| formula | symmetry | system | functional | remark | initial slope dρ_H/dB of the ordinary Hall resistivity for B ∥ a at 295 K (negative if electron-like) [×10⁻¹⁰ m³/C] | low-field ordinary R<sub>H</sub> (295 K, H ∥ c) [×10⁻¹⁰ m³/C] | directional mean of the ordinary Hall coefficient for ω<sub>cτ</sub> ≪ 1 at 295 K (R<sub>H</sub> < 0 for electrons) [×10⁻¹⁰ m³/C] |
|---|---|---|---|---|---|---|---|
| strontium platinum germanide SrPtGe<sub>3</sub> | I4mm, No. 107 | r2SCAN structure | HSE06 + Boltzmann transport with a constant mean free path | the same calculation in r2SCAN missed its lab check | 0.336 | 4.59 | 1.75 |
| indium triphosphide (InP<sub>3</sub>) | R-3m, No. 166 | r2SCAN structure | r2SCAN + SOC + Boltzmann transport with a constant relaxation time | the same calculation in r2SCAN missed its lab check on Hall coefficients for a constant mean free path; the mean Hall coefficient's sign depends on the scattering that is assumed | -72.3 | -66.1 | -70.2 |